{"compound": "hexagonal Mo2WTaAs4", "space_group": "P-6m2", "method": "WC", "formation energy [eV per atom]": 0.44}
{"compound": "GeSi5", "space_group": "P2/m", "method": "GGA-PBE", "formation energy [eV per atom]": 0.01}
{"compound": "trigonal MoSnS4", "space_group": "P3m1", "method": "DFT-LDA", "remark": "doubtful: it includes the strain energy of another functional's geometry", "formation energy [eV per atom]": -0.55}
{"compound": "Nb2S3Se", "space_group": "P-6m2", "system": "P-6m2 order with 20% unlike pairs", "method": "PET-OMAD-S (machine-learned potential)", "remark": "doubtful: it includes the strain energy of another functional's geometry", "formation energy [eV per atom]": -1.06}
{"compound": "monoclinic Mo5Nb3N8", "space_group": "Cm", "method": "PET-MAD-S 1.6 (machine-learned potential)", "formation energy [eV per atom]": -0.80}
{"compound": "tetragonal Ga2LuLaS6", "space_group": "P4/mmm", "method": "SevenNet-l3i5 (machine-learned potential)", "formation energy [eV per atom]": -0.86}
{"compound": "tetragonal ordered Nb0.5Ta0.5C", "space_group": "P4/mmm", "method": "DFT-LDA", "remark": "doubtful: it includes the strain energy of another functional's geometry", "formation energy [eV per atom]": -0.66}
{"compound": "La2NiSiO6", "space_group": "P-1", "method": "r2SCAN meta-GGA", "remark": "doubtful: it includes the strain energy of another functional's geometry", "formation energy [eV per atom]": -3.05}
{"compound": "hexagonal Sn4CuAs3", "space_group": "P-6m2", "method": "PET-OMAD-S (machine-learned potential)", "formation energy [eV per atom]": 0.14}
{"compound": "TaW2Mo", "space_group": "C2/c", "method": "GGA-PBEsol", "formation energy [eV per atom]": -0.08}
{"compound": "tetragonal MnK3F7", "space_group": "P4/mbm", "method": "PBE+U", "formation energy [eV per atom]": -2.91}
{"compound": "orthorhombic Mn2Ti2BaO9", "space_group": "Pmmn", "method": "PBE+U", "formation energy [eV per atom]": -2.77}
{"compound": "SnSi5C4Ge2", "space_group": "P3m1", "method": "optB86b-vdW", "formation energy [eV per atom]": 0.36}
{"compound": "rhombohedral ordered MgSn0.5Si0.5O3", "space_group": "R3", "method": "DFT-LDA", "remark": "doubtful: it includes the strain energy of another functional's geometry", "formation energy [eV per atom]": -2.85}
{"compound": "trigonal Ti3SnC2Ge2", "space_group": "P3m1", "method": "DFT-LDA", "formation energy [eV per atom]": 0.25}
{"compound": "La2VFe16", "space_group": "R3m", "method": "GGA-PBE", "formation energy [eV per atom]": 0.04}
{"compound": "monoclinic ordered Ta0.5Nb0.5W", "space_group": "C2/m", "system": "C2/m order with 44% unlike pairs", "method": "GGA-PBEsol", "formation energy [eV per atom]": -0.06}
{"compound": "Mg2HfSnO6", "space_group": "P4/mmm", "method": "SevenNet-0 (machine-learned potential)", "formation energy [eV per atom]": -2.09}
{"compound": "orthorhombic WNbNaO6", "space_group": "Imma", "method": "r2SCAN meta-GGA", "formation energy [eV per atom]": -2.47}
{"compound": "Ga4PAs3", "space_group": "Pmm2", "method": "GGA-PBE", "formation energy [eV per atom]": -0.36}
{"compound": "SbVS4", "space_group": "P3m1", "method": "SCAN", "remark": "doubtful: it includes the strain energy of another functional's geometry", "formation energy [eV per atom]": -0.47}
{"compound": "rhombohedral MoSTe", "space_group": "R3m", "method": "rev-vdW-DF2", "formation energy [eV per atom]": -0.60}
{"compound": "monoclinic In3Cu", "space_group": "C2/m", "method": "r2SCAN meta-GGA", "remark": "doubtful: it includes the strain energy of another functional's geometry", "formation energy [eV per atom]": 0.08}
{"compound": "Li2MgBi", "space_group": "P4/mmm", "method": "GGA-PBE", "formation energy [eV per atom]": -0.35}